DFT results

When Pt(MeCp)Me3 adsorbed on Si0.5Ge0.5(100)-(2×1), with one Cl on each dimer atom (coverage 0.82 per nm², intact) is calculated with RPBE-D3//r2SCAN+rVV10 (remark: not checked against measurements; one random arrangement of the alloy), the adsorption energy, defined as E(adsorbate/surface) − E(surface) − E(free adsorbate) is -0.49 eV.
We ran rev-vdW-DF2//r2SCAN+rVV10 on the CF2/m-ZrO2(-111) adsorption system, fluorinated surface with 18.0 fluorine atoms/nm² (coverage 0.75 per nm², intact) (remark: not checked against measurements; the surface is metastable, as it has a lower form) and found that its adsorption energy, defined as E(adsorbate/surface) − E(surface) − E(free adsorbate) is -0.77 eV.
We ran HSE06-D3//r2SCAN+rVV10 on C2H4 adsorbed on H-terminated Si(100)-(2×1) with one H per dimer atom (coverage 0.85 per nm², intact) (remark: not checked against measurements; at best metastable, as a reacted form is lower in r2SCAN+rVV10) and found that its adsorption energy, defined as E(adsorbate/surface) − E(surface) − E(free adsorbate) is -0.21 eV.
We ran rev-vdW-DF2//r2SCAN+rVV10 on Rh(C5H7O2)3 on hydroxylated α-Al2O3(0001) with 15.3 bridging OH per nm² (coverage 0.73 per nm², intact) (remark: not checked against measurements) and found that its adsorption energy, defined as E(adsorbate/surface) − E(surface) − E(free adsorbate) is -0.73 eV.
When NH2 on hydroxylated α-quartz SiO2(0001) with 9.7 geminal (Q2) silanols per nm² (coverage 0.70 per nm², intact) is calculated with ωB97M-V//r2SCAN+rVV10 (remark: the same calculation in r2SCAN+rVV10 missed its lab check), the adsorption energy, defined as E(adsorbate/surface) − E(surface) − E(free adsorbate) is -0.35 eV.
When EtCOOH adsorbed on a free monolayer of MoS2 (coverage 0.72 per nm², intact) is calculated with RPBE-D3//r2SCAN+rVV10 (remark: not checked against measurements), the adsorption energy, defined as E(adsorbate/surface) − E(surface) − E(free adsorbate) is -0.39 eV.
We ran RPA+rSE@PBEsol//r2SCAN+rVV10 on SiH4 on freestanding 1L-WSe2 (coverage 0.66 per nm², intact) (remark: not checked against measurements) and found that its adsorption energy, defined as E(adsorbate/surface) − E(surface) − E(free adsorbate) is -0.17 eV.
When RhCp(CO)2 adsorbed on Rh(211) is calculated with optB88-vdW//rev-vdW-DF2 (remark: the same calculation in rev-vdW-DF2 missed its lab check; a bond is so stretched that an adsorbate may be little more than its pieces), the energy of adsorption (negative = exothermic) is -4.64 eV and the energy of formation from Rh(s), CH4(g), H2O(g) and H2(g) is 5.33 eV.